Calculated properties

According to HSE, an N vacancy near the interface of Si3N4 on the polar faces of Al0.25Ga0.75N (5.3 Å into the amorphous Si3N4 from interface 2, the N face, (000-1), of Al0.25Ga0.75N against Si3N4, at a site bonded to 3 Si) (remark: one site in one model; a metastable level; includes a wider rearrangement of the stack; not converged with the cell's size; this method missed its lab check) has a +3/+2 CTL relative to the Al0.25Ga0.75N VBM of 2.20 eV, a trap level (+3/+2) below EC of Al0.25Ga0.75N of 1.52 eV, a (+3/+2) charge transition level above the a-Si3N4 VBM of 1.50 eV and an energy from the +3/+2 transition level up to the amorphous Si3N4 CBM of 2.95 eV. At the HSE level, a near-interface N-Al3 dangling bond for Al2O3 on Al0.25Ga0.75N(0001) (depth 1.3 Å in the Al0.25Ga0.75N, N-polar (000-1) face against Al2O3, interface 2) (remark: one site in one model; this method failed its lab check on Si and SiC) shows a +1/0 CTL relative to the Al0.25Ga0.75N VBM of 0.66 eV, a trap level (+1/0) below EC of Al0.25Ga0.75N of 3.05 eV, a (+1/0) charge transition level above the a-Al2O3 VBM of 1.70 eV, an energy from the +1/0 transition level up to the amorphous Al2O3 CBM of 3.74 eV, a 0/-1 CTL relative to the Al0.25Ga0.75N VBM of 1.50 eV and a trap level (0/-1) below EC of Al0.25Ga0.75N of 2.21 eV.